{"compound": "amorphous oxide of In and Ga in the atomic ratio 1:2", "system": "O atom (bonded to 1 In and 2 Ga at 1.82 to 2.18 Å), quenched, defect-free, sample ID 4", "method": "r2SCAN meta-GGA", "remark": "such values missed their lab check; a learned potential made the glass", "¹⁷O C_Q [MHz]": 5.30, "EFG tensor asymmetry": 0.68}
{"compound": "a-In–Ga–Zn–O with cation ratio In:Ga:Zn = 4:1:1", "system": "O atom (bonded to 3 In and 1 Zn at 2.08 to 2.27 Å), quenched, defect-free, sample ID 5", "method": "HSE06 on r²SCAN geometries", "remark": "such values missed their lab check; a learned potential made the glass", "¹⁷O C_Q [MHz]": -2.23}
{"compound": "amorphous In2O3", "system": "O atom (bonded to 3 In; to 4 In without the defect; 3.64 Å from the defect) at an O vacancy with one H 2.5 Å away (charge -1; as H on metal; the missing O was bonded to 3 In; the metals nearest to the vacant site are In at 1.7 Å, In at 2.0 Å, In at 2.5 Å, In at 3.3 Å and In at 4.0 Å)", "method": "LAK on r²SCAN geometries", "remark": "such values missed their lab check; a learned potential made the glass; it may ionize in a larger cell; metals trap two of the electrons, and in HSE06 such forms are almost never as stable as charge +1; the sign means little, as η is near 1", "¹⁷O C_Q [MHz]": 3.24}
{"compound": "amorphous oxide of In and Zn in the atomic ratio 1:2", "system": "O atom (bonded to 2 In and 2 Zn at 2.08 to 2.20 Å), quenched, defect-free, sample ID 6", "method": "HSE06 on r²SCAN geometries", "remark": "such values missed their lab check; a learned potential made the glass", "¹⁷O C_Q [MHz]": -3.01}
{"compound": "a-In–Ga–Zn–O with cation ratio In:Ga:Zn = 1:4:1", "system": "O atom (bonded to 2 Ga and 1 Zn at 1.87 to 2.00 Å), quenched, defect-free, sample ID 4", "method": "HSE06 on r²SCAN geometries", "remark": "such values missed their lab check; a learned potential made the glass", "¹⁷O C_Q [MHz]": 5.35}
{"compound": "a-In–Ga–Zn–O with cation ratio In:Ga:Zn = 3:2:1", "system": "O atom (bonded to 4 In; to 3 In without the defect; 3.97 Å from the defect) at interstitial H (charge -1; as H on metal; nearest metals Ga at 1.5 Å, In at 2.3 Å, Ga at 3.4 Å, Ga at 3.7 Å and Zn at 3.8 Å)", "method": "HSE06 on r²SCAN geometries", "remark": "such values missed their lab check; a learned potential made the glass; usually not the lowest form at this charge; includes a lasting rearrangement of the glass; the sign means little, as η is near 1", "¹⁷O C_Q [MHz]": -2.58}
{"compound": "amorphous InGaZnO4 of low density (5.53 g/cm³)", "system": "O atom (bonded to 1 In, 1 Ga and 1 Zn; 3.95 Å from the defect) at an O vacancy with one H 3.2 Å away (charge -1; as H on metal; the missing O was bonded to 3 In and 1 Ga; the metals nearest to the vacant site are Zn at 1.4 Å, In at 1.8 Å, In at 2.3 Å, Ga at 3.0 Å and Ga at 3.5 Å)", "method": "LAK on r²SCAN geometries", "remark": "such values missed their lab check; a learned potential made the glass; metals trap two of the electrons, and in HSE06 such forms are almost never as stable as charge +1; includes a lasting rearrangement of the glass", "¹⁷O C_Q [MHz]": 4.46}
{"compound": "amorphous In-Ga-Zn oxide (In:Ga:Zn = 1:1:2)", "system": "O atom (bonded to 2 In and 1 Ga at 1.85 to 2.11 Å), defect-free, quenched sample 7", "method": "HSE06 on r²SCAN geometries", "remark": "such values missed their lab check; a learned potential made the glass", "¹⁷O C_Q [MHz]": 5.55}
{"compound": "amorphous In-Ga-Zn oxide (In:Ga:Zn = 1:1:4)", "system": "O atom (neighbours Zn at 1.92 Å (which has 4 O), Zn at 2.04 Å (4 O), Ga at 2.08 Å (4 O), In at 2.12 Å (5 O); 2.49 Å from the defect) at an O vacancy (charge 0; the missing O was bonded to 2 Ga and 2 Zn; nearest metals Ga at 1.5 Å, Ga at 1.6 Å, Zn at 2.5 Å, Zn at 2.8 Å and Zn at 3.3 Å)", "method": "r2SCAN meta-GGA", "remark": "such values missed their lab check; a learned potential made the glass; includes a lasting rearrangement of the glass", "¹⁷O C_Q [MHz]": 1.68, "EFG tensor asymmetry": 0.41}
{"compound": "a-In–Ga–Zn–O with cation ratio In:Ga:Zn = 2:3:1", "system": "O atom (bonded to 1 In, 1 Ga and 1 Zn; 3.49 Å from the defect) at an O vacancy holding two H (charge 0; as two H on metals; the missing O was bonded to 1 In and 2 Ga; nearest metals Ga at 2.0 Å, In at 2.1 Å, Ga at 2.5 Å, In at 3.0 Å and Ga at 3.4 Å)", "method": "r2SCAN meta-GGA", "remark": "such values missed their lab check; a learned potential made the glass", "¹⁷O C_Q [MHz]": 4.35, "EFG tensor asymmetry": 0.30}
{"compound": "amorphous In-Ga-Zn oxide (In:Ga:Zn = 2:1:2)", "system": "O atom (bonded to 1 In and 2 Ga; 3.97 Å from the defect) at interstitial H (charge -1; as H on metal; nearest metals In at 1.8 Å, In at 2.0 Å, Zn at 2.4 Å, Zn at 2.7 Å and In at 3.2 Å)", "method": "r2SCAN meta-GGA", "remark": "such values missed their lab check; a learned potential made the glass; usually not the lowest form at this charge", "¹⁷O C_Q [MHz]": 5.02, "EFG tensor asymmetry": 0.66}
{"compound": "glassy Ga2O3", "system": "O atom (bonded to 3 Ga at 1.82 to 2.00 Å) (the 2nd highest in coupling of 3 such), quenched, defect-free, sample ID 8", "method": "HSE06 on r²SCAN geometries", "remark": "such values missed their lab check; a learned potential made the glass", "¹⁷O C_Q [MHz]": 4.98}
{"compound": "amorphous Ga-Zn oxide (Ga:Zn = 5:1)", "system": "O atom (bonded to 2 Ga and 1 Zn; to 3 Ga and 1 Zn without the defect; 3.12 Å from the defect) at an O vacancy (charge 0; the missing O was bonded to 3 Ga; nearest metals Ga at 1.5 Å, Ga at 1.8 Å, Ga at 2.4 Å, Zn at 3.2 Å and Ga at 3.5 Å)", "method": "HSE06 on r²SCAN geometries", "remark": "such values missed their lab check; a learned potential made the glass", "¹⁷O C_Q [MHz]": 6.09}
{"compound": "a-In–Ga–Zn–O with cation ratio In:Ga:Zn = 1:3:6", "system": "O atom (bonded to 1 Ga and 3 Zn; 3.06 Å from the defect) at interstitial H (charge -1; as a hydroxyl; nearest metals Zn at 2.3 Å, Zn at 2.3 Å, Zn at 2.6 Å, Zn at 2.7 Å and In at 2.8 Å)", "method": "HSE06 on r²SCAN geometries", "remark": "such values missed their lab check; a learned potential made the glass; metals trap two of the electrons, and in HSE06 such forms are almost never as stable as charge +1; the sign means little, as η is near 1", "¹⁷O C_Q [MHz]": 3.09}
{"compound": "amorphous In-Zn oxide (In:Zn = 1:5)", "system": "O atom (bonded to 2 In and 2 Zn; 3.24 Å from the defect) at an O vacancy with one H 2.6 Å away (charge +1; as H on metal; the missing O was bonded to 1 In and 3 Zn; the metals nearest to the vacant site are Zn at 2.4 Å, Zn at 2.6 Å, Zn at 2.7 Å, In at 2.9 Å and Zn at 3.1 Å)", "method": "LAK on r²SCAN geometries", "remark": "such values missed their lab check; a learned potential made the glass; includes a lasting rearrangement of the glass", "¹⁷O C_Q [MHz]": 3.12}
{"compound": "amorphous Ga-Zn oxide (Ga:Zn = 1:1)", "system": "O atom (bonded to 3 Ga and 1 Zn; to 2 Ga and 1 Zn without the defect; 2.88 Å from the defect) at interstitial H (charge -1; as a hydroxyl; nearest metals Zn at 2.4 Å, Zn at 2.5 Å, Ga at 2.6 Å, Zn at 2.7 Å and Ga at 2.9 Å)", "method": "LAK on r²SCAN geometries", "remark": "such values missed their lab check; a learned potential made the glass; metals trap two of the electrons; the sign means little, as η is near 1", "¹⁷O C_Q [MHz]": -2.93}
{"compound": "amorphous In-Ga oxide (In:Ga = 1:1)", "system": "O atom (bonded to 2 In and 2 Ga at 1.88 to 2.36 Å), defect-free, quenched sample 6", "method": "r2SCAN meta-GGA", "remark": "such values missed their lab check; a learned potential made the glass", "¹⁷O C_Q [MHz]": 2.94, "EFG tensor asymmetry": 0.33}
{"compound": "amorphous oxide of In and Ga in the atomic ratio 3:1", "system": "O atom (bonded to 4 In; 3.15 Å from the defect) at an O vacancy (charge +2; the missing O was bonded to 3 In; nearest metals In at 2.4 Å, In at 2.6 Å, In at 2.8 Å, In at 2.8 Å and Ga at 2.9 Å)", "method": "LAK on r²SCAN geometries", "remark": "such values missed their lab check; a learned potential made the glass", "¹⁷O C_Q [MHz]": 3.89}
{"compound": "amorphous oxide of Ga and Zn in the atomic ratio 2:1", "system": "O atom (bonded to 3 Ga; 3.11 Å from the defect) at an O vacancy holding two H (charge +2; as one H on metal and a hydroxyl; the missing O was bonded to 2 Ga and 2 Zn; nearest metals Ga at 1.7 Å, Ga at 2.3 Å, Zn at 2.4 Å, Zn at 2.5 Å and Ga at 3.5 Å)", "method": "LAK on r²SCAN geometries", "remark": "such values missed their lab check; a learned potential made the glass; the sign means little, as η is near 1", "¹⁷O C_Q [MHz]": 3.64}
{"compound": "amorphous oxide of In and Zn in the atomic ratio 2:1", "system": "O atom (bonded to 1 In and 2 Zn; 3.90 Å from the defect) at an O vacancy (charge +2; the missing O was bonded to 3 In and 1 Zn; nearest metals In at 2.3 Å, Zn at 2.4 Å, In at 2.7 Å, In at 2.8 Å and In at 3.0 Å)", "method": "HSE06 on r²SCAN geometries", "remark": "such values missed their lab check; a learned potential made the glass; includes a lasting rearrangement of the glass; the sign means little, as η is near 1", "¹⁷O C_Q [MHz]": 2.36}
{"compound": "a-In–Ga–Zn–O with cation ratio In:Ga:Zn = 2:1:3", "system": "O atom (bonded to 2 In and 2 Zn; 3.95 Å from the defect) at interstitial H (charge -1; as H on metal; nearest metals Zn at 1.6 Å, In at 1.9 Å, Zn at 2.4 Å, Zn at 2.5 Å and Ga at 2.9 Å)", "method": "r2SCAN meta-GGA", "remark": "such values missed their lab check; a learned potential made the glass; usually not the lowest form at this charge", "¹⁷O C_Q [MHz]": -0.60, "EFG tensor asymmetry": 0.83}
{"compound": "a-In–Ga–Zn–O with cation ratio In:Ga:Zn = 1:2:1", "system": "O atom (bonded to 1 In and 2 Ga at 1.91 to 2.15 Å), quenched, defect-free, sample ID 8", "method": "r2SCAN meta-GGA", "remark": "such values missed their lab check; a learned potential made the glass", "¹⁷O C_Q [MHz]": 6.77, "EFG tensor asymmetry": 0.23}
{"compound": "amorphous oxide of In and Ga in the atomic ratio 2:1", "system": "O atom (bonded to 2 In and 1 Ga at 1.85 to 2.15 Å), quenched, defect-free, sample ID 5", "method": "HSE06 on r²SCAN geometries", "remark": "such values missed their lab check; a learned potential made the glass", "¹⁷O C_Q [MHz]": 6.25}
{"compound": "amorphous oxide of Ga and Zn in the atomic ratio 1:5", "system": "O atom (bonded to 1 Ga and 3 Zn at 1.87 to 2.20 Å), quenched, defect-free, sample ID 3", "method": "r2SCAN meta-GGA", "remark": "such values missed their lab check; a learned potential made the glass", "¹⁷O C_Q [MHz]": 2.85, "EFG tensor asymmetry": 0.41}
{"compound": "a-In–Ga–Zn–O with cation ratio In:Ga:Zn = 1:3:2", "system": "O atom (bonded to 2 Ga and 1 Zn; 3.56 Å from the defect) at interstitial H (charge +1; as a hydroxyl; nearest metals Ga at 2.4 Å, Zn at 2.6 Å, In at 3.0 Å, Ga at 3.1 Å and Zn at 3.3 Å)", "method": "LAK on r²SCAN geometries", "remark": "such values missed their lab check; a learned potential made the glass", "¹⁷O C_Q [MHz]": 5.21}
{"compound": "amorphous In-Ga-Zn oxide (In:Ga:Zn = 5:1:3)", "system": "O atom (of a hydroxyl; neighbours Zn at 2.05 Å (which has 5 O), In at 2.15 Å (5 O), In at 2.21 Å (5 O); H at 0.995 Å; 0.99 Å from the defect) at interstitial H (charge -1; as a hydroxyl; nearest metals In at 2.5 Å, In at 2.5 Å, Zn at 2.5 Å, In at 2.6 Å and In at 2.7 Å)", "method": "LAK on r²SCAN geometries", "remark": "such values missed their lab check; a learned potential made the glass; it may ionize in a larger cell; metals trap two of the electrons, and in HSE06 such forms are almost never as stable as charge +1; includes a lasting rearrangement of the glass", "¹⁷O C_Q [MHz]": -5.44, "EFG tensor asymmetry": 0.40}
{"compound": "a-In–Ga–Zn–O with cation ratio In:Ga:Zn = 5:1:6", "system": "O atom (neighbours Zn at 1.96 Å (which has 4 O), Zn at 1.98 Å (4 O), Zn at 2.03 Å (4 O), In at 2.20 Å (5 O); 2.44 Å from the defect) at an O vacancy (charge 0; the missing O was bonded to 2 In and 2 Zn; nearest metals In at 1.6 Å, In at 1.9 Å, Zn at 2.3 Å, Zn at 2.7 Å and Zn at 2.9 Å)", "method": "r2SCAN meta-GGA", "remark": "such values missed their lab check; a learned potential made the glass", "¹⁷O C_Q [MHz]": 2.10, "EFG tensor asymmetry": 0.81}
{"compound": "amorphous oxide of In and Ga in the atomic ratio 1:5", "system": "O atom (bonded to 2 In and 1 Ga; to 2 In and 2 Ga without the defect; 2.08 Å from the defect) at interstitial H (charge +1; as a hydroxyl; nearest metals Ga at 2.4 Å, Ga at 2.5 Å, Ga at 2.9 Å, In at 3.0 Å and Ga at 3.1 Å)", "method": "LAK on r²SCAN geometries", "remark": "such values missed their lab check; a learned potential made the glass; includes a lasting rearrangement of the glass", "¹⁷O C_Q [MHz]": -3.35}
{"compound": "amorphous In-Zn oxide (In:Zn = 1:1)", "system": "O atom (bonded to 2 In and 2 Zn at 1.95 to 2.34 Å), defect-free, quenched sample 5", "method": "r2SCAN meta-GGA", "remark": "such values missed their lab check; a learned potential made the glass", "¹⁷O C_Q [MHz]": -3.47, "EFG tensor asymmetry": 0.86}
{"compound": "amorphous oxide of In and Zn in the atomic ratio 5:1", "system": "O atom (neighbours In at 2.06 Å (which has 6 O), In at 2.09 Å (5 O), In at 2.11 Å (6 O); 2.67 Å from the defect) at an O vacancy with one H 3.7 Å away (charge -1; as H on metal; the missing O was bonded to 3 In; the metals nearest to the vacant site are In at 1.9 Å, In at 2.0 Å, In at 2.4 Å, In at 2.7 Å and Zn at 4.0 Å)", "method": "HSE06 on r²SCAN geometries", "remark": "such values missed their lab check; a learned potential made the glass; the structure isn't a minimum in HSE06; it may ionize in a larger cell; metals trap two of the electrons, and in HSE06 such forms are almost never as stable as charge +1", "¹⁷O C_Q [MHz]": 4.09, "EFG tensor asymmetry": 0.56}
{"compound": "amorphous oxide of Ga and Zn in the atomic ratio 1:2", "system": "O atom (bonded to 2 Ga and 1 Zn; 3.31 Å from the defect) at an O vacancy (charge +2; the missing O was bonded to 1 Ga and 2 Zn; nearest metals Zn at 2.0 Å, Ga at 2.0 Å, Zn at 2.2 Å, Ga at 3.2 Å and Zn at 3.2 Å)", "method": "HSE06 on r²SCAN geometries", "remark": "such values missed their lab check; a learned potential made the glass; includes a lasting rearrangement of the glass", "¹⁷O C_Q [MHz]": 5.27}
{"compound": "amorphous In-Ga-Zn oxide (In:Ga:Zn = 10:1:1)", "system": "O atom (bonded to 3 In and 1 Zn; 2.83 Å from the defect) at an O vacancy holding one H (charge -1; as H on metal; the missing O was bonded to 4 In; nearest metals In at 2.0 Å, In at 2.5 Å, In at 2.5 Å, Ga at 2.7 Å and In at 3.2 Å)", "method": "LAK on r²SCAN geometries", "remark": "such values missed their lab check; a learned potential made the glass; it may ionize in a larger cell; metals trap two of the electrons, and in HSE06 such forms are almost never as stable as charge +1; includes a lasting rearrangement of the glass", "¹⁷O C_Q [MHz]": 5.20}